First-principles data

At the r2SCAN level, a Ga atom (with a share of the trapped electrons; neighbours O at 1.85, 1.89 and 1.92 Å; nearest metal In at 2.69 Å; 1.4 Å from the defect) at an O vacancy (charge 0; the missing O was bonded to 3 In and 1 Ga; nearest metals Ga at 1.4 Å, In at 1.8 Å, In at 2.3 Å, In at 2.9 Å and Ga at 3.7 Å) in amorphous 3:2:1 indium-gallium-zinc oxide (remark: a learned potential made the glass; the structure isn't a minimum in HSE06) shows a s-electron gain inside the atomic sphere vs. the same atom with no defect of 0.08.
According to r2SCAN, a Zn atom (with a share of the trapped electrons; neighbours O at 1.98, 2.04 and 2.07 Å; nearest metal Zn at 2.60 Å; 1.79 Å from the defect) at an O vacancy (charge 0; the missing O was bonded to 1 In and 3 Zn; nearest metals Zn at 1.8 Å, Zn at 1.8 Å, Zn at 1.8 Å, In at 2.2 Å and Zn at 3.1 Å) in amorphous oxide of In and Zn in the atomic ratio 1:3 (remark: a learned potential made the glass; includes a lasting rearrangement of the glass) has a s-electron gain inside the atomic sphere vs. the same atom with no defect of 0.05.
According to r2SCAN, a Zn atom (with a share of the trapped electrons; neighbours O at 1.96, 1.97 and 1.97 Å; nearest metal In at 2.73 Å; 2.45 Å from the defect) at interstitial H (charge -1; as a hydroxyl; nearest metals Zn at 2.4 Å, Zn at 2.6 Å, In at 2.8 Å, In at 2.8 Å and In at 2.9 Å) in amorphous InGaZnO<sub>4</sub> (a-InGaZnO<sub>4</sub>) (remark: a learned potential made the glass; it may ionize in a larger cell; metals trap two of the electrons, and in HSE06 such forms are almost never as stable as charge +1) has a s-electron gain inside the atomic sphere vs. the same atom with no defect of 0.06.
According to r2SCAN, a Ga atom (with a share of the trapped electrons; neighbours O at 1.87, 1.91 and 1.97 Å; nearest metal Ga at 2.43 Å; 1.85 Å from the defect) at an O vacancy holding one H (charge -1; as H on metal; the missing O was bonded to 3 Ga; nearest metals Ga at 1.6 Å, Ga at 1.8 Å, Ga at 2.1 Å, Ga at 3.4 Å and Ga at 3.4 Å) in amorphous oxide of Ga and Zn in the atomic ratio 5:1 (remark: a learned potential made the glass; metals trap two of the electrons, and in HSE06 such forms are almost never as stable as charge +1) has a s-electron gain inside the atomic sphere vs. the same atom with no defect of 0.14.
According to r2SCAN, an In atom (with a share of the trapped electrons; neighbours O at 2.08, 2.09, 2.16 and 2.20 Å; nearest metal In at 2.93 Å; 2.3 Å from the defect) at an O vacancy (charge 0; the missing O was bonded to 2 In and 1 Ga; nearest metals In at 1.8 Å, In at 2.3 Å, Ga at 3.0 Å, Ga at 3.1 Å and Ga at 3.3 Å) in amorphous oxide of In and Ga in the atomic ratio 1:1 (remark: a learned potential made the glass) has a s-electron gain inside the atomic sphere vs. the same atom with no defect of 0.04.
At the r2SCAN level, a Zn atom (with a share of the trapped electrons; neighbours O at 1.98 and 2.07 Å; nearest metal Zn at 2.41 Å; 2.55 Å from the defect) at an O vacancy holding one H (charge -1; as H on metal; the missing O was bonded to 2 In and 2 Zn; nearest metals In at 2.2 Å, In at 2.2 Å, Zn at 2.5 Å, Zn at 2.9 Å and Zn at 3.0 Å) in amorphous In-Ga-Zn oxide (In:Ga:Zn = 2:1:2) (remark: a learned potential made the glass; it may ionize in a larger cell; metals trap two of the electrons, and in HSE06 such forms are almost never as stable as charge +1; includes a lasting rearrangement of the glass) shows a s-electron gain inside the atomic sphere vs. the same atom with no defect of 0.17.
At the r2SCAN level, an In atom (with a share of the trapped electrons; neighbours O at 2.10, 2.24, 2.28, 2.31 and 2.35 Å; nearest metal Ga at 2.83 Å; 1.9 Å from the defect) at an O vacancy (charge 0; the missing O was bonded to 2 In and 2 Ga; nearest metals Ga at 1.8 Å, In at 1.9 Å, Ga at 2.2 Å, In at 2.7 Å and Ga at 3.3 Å) in amorphous oxide of In and Ga in the atomic ratio 3:1 (remark: a learned potential made the glass; it may ionize in a larger cell) shows a s-electron gain inside the atomic sphere vs. the same atom with no defect of 0.09.
According to r2SCAN, a Zn atom (with a share of the trapped electrons; neighbours O at 1.91, 2.05 and 2.37 Å; nearest metal Zn at 2.50 Å; 2.4 Å from the defect) at interstitial H (charge -1; as a hydroxyl; nearest metals Zn at 2.3 Å, Zn at 2.4 Å, Ga at 2.5 Å, Zn at 2.5 Å and Zn at 2.6 Å) in amorphous oxide of Ga and Zn in the atomic ratio 1:5 (remark: a learned potential made the glass; it may ionize in a larger cell; metals trap two of the electrons, and in HSE06 such forms are almost never as stable as charge +1; includes a lasting rearrangement of the glass) has a s-electron gain inside the atomic sphere vs. the same atom with no defect of 0.09.